Computed values

We ran BLYP on CrFe4Rh (space group F-43m) (remark: doubtful) and found that its density of states within about 0.4 eV of the Fermi energy is 1.023 states/eV per atom, its electron spin polarization in an energy window around EF is -0.73 % and its maximum atom-resolved spin moment is 2.951 Bohr magnetons.
When the point defect Se_O (site 1 of 14) in lanthanum disilicate (space group P1) (1 in every 28 substituted) is calculated with DFT-HSE06, the lattice parameter a is 6.752 angstrom, the b-axis length is 7.114 angstrom, the c-axis lattice parameter is 7.128 angstrom, the average distance from the impurity site to its closest neighbour is 2.178 angstrom and the relative change in mean atomic volume is 3.280 %.
We ran r2SCAN+D3(BJ)-ATM on Sc2AgGa2(1 0 0) (space group P4/mbm) (13.4 Å thin film) and found that its workfunction is 3.7 eV.
When Bi substituting for Ti in TiC2O6 (space group P21/c) (1 in 4) is calculated with DFT-HSE06, the theoretical maximum bandgap in the neighbourhood of the Fermi energy is 1.798 eV, the theoretical energy gap between occupied and unoccupied states is 1.059 eV, the total magnetic moment per cell is 1 Bohr magnetons and the maximum atom-resolved spin moment is 0.136 Bohr magnetons.
We ran DFT (LDA) on LaIrAl2(11-20) (space group R3m) (4.4 Å thin film) (remark: doubtful: it includes the strain energy of another functional's geometry) and found that its surface energy per unit area is 1.4 J/m2.
When a two-dimensional structure of ZrSnS4 (space group Cm) (N = 4 layers) is calculated with HSE06+D3, the cleavage energy Ecl is 0.2 J/m2.
When the point defect O_N in Ti3GaN2 (space group P63/mmc) (1 in every 16 substituted) is calculated with SevenNet-l3i5 (machine-learned potential), the energy of substitution is -0.7 eV.
When the point defect Mn_Rh in WMoIrRh (space group Pmmm) (1 in every 8 substituted) is calculated with DFT-r2SCAN, the energy of substitution is 0.9 eV.
When Sc5Al3(1 1 0) (space group P4/mmm) (11.0 Å thin film) is calculated with DFT (LDA) (remark: doubtful: it includes the strain energy of another functional's geometry), the surface energy per unit area is 1.6 J/m2.
We ran DFT-r2SCAN on the point defect Sn_Ta in TaNi6Zn (space group P4/mmm) (1 in every 4 substituted) and found that its lattice parameter a is 3.615 angstrom, its c-axis lattice parameter is 7.063 angstrom, its mean distance between the dopant and its 12 nearest neighbours is 2.584 angstrom and its relative change in mean atomic volume is 0.684 %.
When Y2Nb2C3(1 1 0) (space group C2/m) (9.7 Å thin film) is calculated with DFT-r2SCAN, the surface energy per unit area is 2.1 J/m2.
When the neutral point defect In_Sb in In2B2As3Sb (space group Cm) (simulation box of 48 atoms) is calculated with DFT-r2SCAN (remark: doubtful: the result may have an error that comes from the set-up or the analysis), the mean outward displacement of first-shell atoms from the defect site is 0.106 angstrom.
When the neutral point defect Vac_Ti (site 1 of 3) in Ti7VC4 (space group R3m) (simulation box of 24 atoms) is calculated with optB88-vdW, the density of states within about 0.4 eV of the Fermi energy is 0.715 states/eV per atom.
When the neutral point defect F_i in Hg3S2F2 (space group I213) (simulation box of 28 atoms) is calculated with DFT-HSE06, the theoretical maximum bandgap in the neighbourhood of the Fermi energy is 2.060 eV, the theoretical energy gap between occupied and unoccupied states is 2.060 eV, the total magnetic moment per cell is 1 Bohr magnetons and the maximum atom-resolved spin moment is 0.381 Bohr magnetons.
When W2Mo8Cr(1 0 0) (space group C2/m) (22.9 Å thin film) is calculated with DFT-r2SCAN, the surface energy per unit area is 3.7 J/m2.
We ran DFT-PBEsol on ZrPd2Al5 (space group I4/mmm) and found that its bulk elastic modulus is 129 GPa.
We ran DFT-PBEsol on a neutral V-on-Ti antisite in TiV2Sn (space group P42/mmc) (32-atom cell, from the pure elements) and found that its defect formation energy is 0.2 eV.
We ran rMS-RPBEl on the point defect W_V (site 1 of 3) in TiTa2V3C3 (space group P3m1) (1 in every 12 substituted) (remark: doubtful: it includes the strain energy of another functional's geometry) and found that its energy of substitution is 0.4 eV.
We ran DFT-HSE06 on NiSnBi(11-20) (space group R-3m) (6.4 Å thin film) (remark: doubtful: it includes the strain energy of another functional's geometry) and found that its surface energy per unit area is 0.7 J/m2.
When Mg3Ir2CuIn3 (space group P-62m) is calculated with DFT (LDA), the density of states within about 0.4 eV of the Fermi energy is 0.407 states/eV per atom.
We ran r2SCANh on NaTiIrSn (space group F-43m) and found that its photon energy at which the absorption coefficient reaches 10 μm⁻¹ is 2.267 eV, its reflectance at 589 nm is 46.79 %, its real part of the complex refractive index at 589 nm is 5.330, its k (589 nm) is 0.022, its real part of the complex refractive index at 193 nm is 1.526 and its k (193 nm) is 2.099.
We ran DFT-HSE06 on Mn4Pt2CuAg (space group C222) (remark: not the ground state) and found that its heat of formation is -0.4 eV/atom.
We ran WC on Co2PtNi4(1 0 0) (space group Imm2) (3.8 Å thin film) and found that its density of states within about 0.2 eV of the Fermi energy is 1.451 states/eV per atom, its electron spin polarization in an energy window around EF is -75.27 % and its maximum atom-resolved spin moment is 2.024 Bohr magnetons.
We ran PET-OMat-S (machine-learned potential) on the point defect Ag_Ru in Ta2RuCo5 (space group Cmmm) (1 in every 4 substituted) and found that its energy of substitution is 1.2 eV.